Simulation summary

When ordered Sr0.5Ca0.5O2 in No. 13 is calculated with BLYP+D3(BJ), the shear modulus (Hill average) is 38.67 GPa, the Young's modulus (Hill average) is 100.5 GPa, the highest zone-centre vibration of the computed cell is 811.8 cm⁻¹, the energy of mixing from SrO2 and CaO2 in the C2/c structure is 12.79 meV/atom, the Poisson's ratio (Hill average) is 0.299 and the longitudinal speed of sound in a polycrystal is 5.997 km/s.

We ran rVV10 on TaCdI4 in No. 12 and found that its density of states within about 0.2 eV of the Fermi level is 0.592 states/eV per atom, its shear modulus (Hill average) is 9.09 GPa, its Young's modulus (Hill average) is 22.75 GPa and its Poisson's ratio (Hill average) is 0.251.

When WAl5 in No. 155 is calculated with HSE06, the volume is 15 Å³ per atom.

We ran PBEsol on Fr2NbSeCl5 in I4mm (remark: without LO-TO splitting) and found that its highest zone-center phonon is 335 cm⁻¹.

When open-framework silicon (Si24) in No. 63 (+3.38% [010]/[001] shear strain) is calculated with HSE06, the mean distance to the nearest neighbour is 2.340 Å, the shortest distance from Si to its first shell of neighbours is 2.332 Å and the longest distance from Si to its first shell of neighbours is 2.390 Å.

When Ba3Sr3P3ICl2 in No. 8 ((001) biaxial strain, ε = -3.6%) is calculated with PBEsol, the volume is 32 Å³ per atom.

We ran r2SCAN on SrMg5P4 in No. 164 and found that its volume is 21 Å³ per atom.

When TiFe2Cr in P4/mmm is calculated with MACE-MPA-0 (machine-learned potential), the formation energy is -0.1 eV per atom.

We ran HSE06 on Ca3AlO in Pm-3m (+1% uniaxial strain along [110], other dimensions held) and found that its computed band gap is 0.0 eV.

When LiGaGe in F-43m is calculated with HSE06, the computed band gap is 0.4 eV.

We ran HSE06 on Hg2SiGePAs3 in P1 and found that its formation energy is -0.1 eV per atom.

We ran r2SCAN-L on BaAsH in No. 160 and found that its formation energy is -0.9 eV per atom.

When ordered AlP0.25As0.75 in No. 38 (at 4 gigapascals) is calculated with r2SCAN, the volume is 21 Å³ per atom.

When SrPd in No. 166 (fixed SrCu cell) is calculated with r2SCAN, the computed band gap is 0.0 eV.

We ran vdW-DF-cx on Li2CrOBr5 in No. 8 and found that its largest spin moment on one atom is 0.992 μB.

We ran PBEsol on SrCaPt2Zn in No. 44 and found that its volume is 22 Å³ per atom.